First-principles data

compound & symmetry & theory & result \\
\hline
MnPtAl & P63/mmc & r²SCAN & electric field gradient (EFG) Vzz at manganese nuclei -1.80 ×10²¹ V/m²; quadrupole asymmetry parameter for manganese 0.01; modulus of the manganese nuclear quadrupole coupling e²Qq/h 14.4 MHz; highest Mn NQR frequency 4.31 MHz; electric field gradient (EFG) Vzz at aluminum nuclei 3.20 ×10²¹ V/m²; quadrupole asymmetry parameter for aluminum 0.00 \\
alpha-MoTe₂ & - & r²SCAN+rVV10 & electric field gradient (EFG) Vzz at molybdenum nuclei -7.16 ×10²¹ V/m²; quadrupole asymmetry parameter for molybdenum 0.00; modulus of the molybdenum nuclear quadrupole coupling e²Qq/h 3.81 MHz; highest Mo NQR frequency 1.14 MHz; electric field gradient (EFG) Vzz at tellurium nuclei -19.5 ×10²¹ V/m²; quadrupole asymmetry parameter for tellurium 0.00 \\
RbSH & P2₁/m & r²SCAN+rVV10 & electric field gradient (EFG) Vzz at rubidium nuclei 0.93 ×10²¹ V/m²; quadrupole asymmetry parameter for rubidium 0.24; modulus of the rubidium nuclear quadrupole coupling e²Qq/h 3.01 MHz; highest Rb NQR frequency 1.52 MHz; electric field gradient (EFG) Vzz at hydrogen nuclei 2.29 ×10²¹ V/m²; quadrupole asymmetry parameter for hydrogen 0.01 \\
CaAg₂CrF₈ & P2/m & r²SCAN+U & electric field gradient (EFG) Vzz at chromium nuclei -0.77 ×10²¹ V/m²; quadrupole asymmetry parameter for chromium 0.94; modulus of the chromium nuclear quadrupole coupling e²Qq/h 2.77 MHz; highest Cr NQR frequency 1.58 MHz \\
YCoNiGe₂ & I4̄m2 & r²SCAN & electric field gradient (EFG) Vzz at yttrium nuclei -1.71 ×10²¹ V/m²; quadrupole asymmetry parameter for yttrium 0.00; electric field gradient (EFG) Vzz at cobalt nuclei -2.60 ×10²¹ V/m²; quadrupole asymmetry parameter for cobalt 0.00; modulus of the cobalt nuclear quadrupole coupling e²Qq/h 26.4 MHz; highest Co NQR frequency 5.66 MHz \\
C₂₂H₂₈MnN₄O₆ & P1̄ & r²SCAN+rVV10 & electric field gradient (EFG) Vzz at manganese nuclei -2.05 ×10²¹ V/m²; quadrupole asymmetry parameter for manganese 0.80; modulus of the manganese nuclear quadrupole coupling e²Qq/h 16.4 MHz; highest Mn NQR frequency 4.47 MHz \\
C₁₄H₃₈N₄NiO₁₀ & P1̄ & r²SCAN+rVV10 & electric field gradient (EFG) Vzz at nickel nuclei 10.7 ×10²¹ V/m²; quadrupole asymmetry parameter for nickel 0.10; modulus of the nickel nuclear quadrupole coupling e²Qq/h 41.7 MHz; highest Ni NQR frequency 20.9 MHz \\
Tm₂Mn₂O₇ & Fd3̄m & r²SCAN+U & electric field gradient (EFG) Vzz at manganese nuclei 2.88 ×10²¹ V/m²; quadrupole asymmetry parameter for manganese 0.00; modulus of the manganese nuclear quadrupole coupling e²Qq/h 23.0 MHz; highest Mn NQR frequency 6.89 MHz \\
K₂Nb₃O₅Cl₇ & C2/c & r²SCAN & electric field gradient (EFG) Vzz at potassium nuclei 0.85 ×10²¹ V/m²; quadrupole asymmetry parameter for potassium 0.95; modulus of the potassium nuclear quadrupole coupling e²Qq/h 1.24 MHz; highest K NQR frequency 0.707 MHz \\
YRuRh₂B & P4/mmm & r²SCAN & electric field gradient (EFG) Vzz at rhodium nuclei 5.04 ×10²¹ V/m²; quadrupole asymmetry parameter for rhodium 0.73; electric field gradient (EFG) Vzz at boron nuclei -0.21 ×10²¹ V/m²; quadrupole asymmetry parameter for boron 0.00; modulus of the boron nuclear quadrupole coupling e²Qq/h 0.203 MHz; highest B NQR frequency 0.101 MHz \\
C2H8NO6P & P21/c & r²SCAN+rVV10 & electric field gradient (EFG) Vzz at phosphorus nuclei 2.84 ×10²¹ V/m²; quadrupole asymmetry parameter for phosphorus 0.96; electric field gradient (EFG) Vzz at nitrogen nuclei 2.66 ×10²¹ V/m²; quadrupole asymmetry parameter for nitrogen 0.13; modulus of the nitrogen nuclear quadrupole coupling e²Qq/h 1.31 MHz; highest N NQR frequency 1.03 MHz \\
CaY₅ & Amm2 & r²SCAN & electric field gradient (EFG) Vzz at calcium nuclei -0.52 ×10²¹ V/m²; quadrupole asymmetry parameter for calcium 0.01; modulus of the calcium nuclear quadrupole coupling e²Qq/h 0.517 MHz; highest Ca NQR frequency 0.111 MHz \\
MnVTe4 & P2/m & r²SCAN+rVV10 & electric field gradient (EFG) Vzz at manganese nuclei 1.54 ×10²¹ V/m²; quadrupole asymmetry parameter for manganese 0.72; modulus of the manganese nuclear quadrupole coupling e²Qq/h 12.3 MHz; highest Mn NQR frequency 3.41 MHz; electric field gradient (EFG) Vzz at vanadium nuclei 3.74 ×10²¹ V/m²; quadrupole asymmetry parameter for vanadium 0.73 \\
CaGd2Po4 & P2/m & r²SCAN+rVV10 & electric field gradient (EFG) Vzz at calcium nuclei -0.94 ×10²¹ V/m²; quadrupole asymmetry parameter for calcium 0.11; modulus of the calcium nuclear quadrupole coupling e²Qq/h 0.923 MHz; highest Ca NQR frequency 0.198 MHz \\
CsTl₂Sc₃F₁₂ & R3̄m & r²SCAN & electric field gradient (EFG) Vzz at scandium nuclei -3.84 ×10²¹ V/m²; quadrupole asymmetry parameter for scandium 0.35; modulus of the scandium nuclear quadrupole coupling e²Qq/h 20.4 MHz; highest Sc NQR frequency 4.32 MHz \\
Nb₆FeAl₂ & P6̄2m & r²SCAN & electric field gradient (EFG) Vzz at iron nuclei 6.50 ×10²¹ V/m²; quadrupole asymmetry parameter for iron 0.00; electric field gradient (EFG) Vzz at aluminum nuclei 2.17 ×10²¹ V/m²; quadrupole asymmetry parameter for aluminum 0.00; modulus of the aluminum nuclear quadrupole coupling e²Qq/h 7.70 MHz; highest Al NQR frequency 2.31 MHz \\
Y₈GeP₃S₄ & R3̄m & r²SCAN & electric field gradient (EFG) Vzz at germanium nuclei 0.48 ×10²¹ V/m²; quadrupole asymmetry parameter for germanium 0.00; modulus of the germanium nuclear quadrupole coupling e²Qq/h 2.26 MHz; highest Ge NQR frequency 0.376 MHz; electric field gradient (EFG) Vzz at phosphorus nuclei 0.71 ×10²¹ V/m²; quadrupole asymmetry parameter for phosphorus 0.62 \\
Ag₂MnAlSe₄ & I4̄ & r²SCAN+rVV10 & electric field gradient (EFG) Vzz at manganese nuclei -0.85 ×10²¹ V/m²; quadrupole asymmetry parameter for manganese 0.00; modulus of the manganese nuclear quadrupole coupling e²Qq/h 6.75 MHz; highest Mn NQR frequency 2.03 MHz; electric field gradient (EFG) Vzz at aluminum nuclei -0.09 ×10²¹ V/m²; quadrupole asymmetry parameter for aluminum 0.00 \\
YMn₂C₂ & Fddd & r²SCAN & electric field gradient (EFG) Vzz at yttrium nuclei -7.32 ×10²¹ V/m²; quadrupole asymmetry parameter for yttrium 0.42; electric field gradient (EFG) Vzz at manganese nuclei 2.92 ×10²¹ V/m²; quadrupole asymmetry parameter for manganese 0.59; modulus of the manganese nuclear quadrupole coupling e²Qq/h 23.3 MHz; highest Mn NQR frequency 6.61 MHz \\
ordered ZnTe₀.₅Se₀.₅ & I4̄2d & r²SCAN+rVV10 & electric field gradient (EFG) Vzz at zinc nuclei -0.55 ×10²¹ V/m²; quadrupole asymmetry parameter for zinc 0.49; modulus of the zinc nuclear quadrupole coupling e²Qq/h 1.62 MHz; highest Zn NQR frequency 0.465 MHz; electric field gradient (EFG) Vzz at tellurium nuclei -2.70 ×10²¹ V/m²; quadrupole asymmetry parameter for tellurium 0.00 \\
NiAuSn₂ & Pmmn & r²SCAN & electric field gradient (EFG) Vzz at nickel nuclei 1.50 ×10²¹ V/m²; quadrupole asymmetry parameter for nickel 0.81; modulus of the nickel nuclear quadrupole coupling e²Qq/h 5.89 MHz; highest Ni NQR frequency 3.25 MHz \\
Ra₂CuGe₂O₇ & P4̄2₁m & r²SCAN+U & electric field gradient (EFG) Vzz at radium nuclei -27.1 ×10²¹ V/m²; quadrupole asymmetry parameter for radium 0.58; electric field gradient (EFG) Vzz at copper nuclei -19.6 ×10²¹ V/m²; quadrupole asymmetry parameter for copper 0.00; modulus of the copper nuclear quadrupole coupling e²Qq/h 104 MHz; highest Cu NQR frequency 52.2 MHz \\
BaAg2SbCl8 & P-1 & r²SCAN+rVV10 & electric field gradient (EFG) Vzz at silver nuclei -5.67 ×10²¹ V/m²; quadrupole asymmetry parameter for silver 0.78; electric field gradient (EFG) Vzz at barium nuclei -11.3 ×10²¹ V/m²; quadrupole asymmetry parameter for barium 0.77; modulus of the barium nuclear quadrupole coupling e²Qq/h 64.7 MHz; highest Ba NQR frequency 35.4 MHz \\
BaPd₂Ge₂ & Cmcm & r²SCAN & electric field gradient (EFG) Vzz at barium nuclei -13.2 ×10²¹ V/m²; quadrupole asymmetry parameter for barium 0.80; modulus of the barium nuclear quadrupole coupling e²Qq/h 75.1 MHz; highest Ba NQR frequency 41.4 MHz; electric field gradient (EFG) Vzz at palladium nuclei 8.31 ×10²¹ V/m²; quadrupole asymmetry parameter for palladium 0.59 \\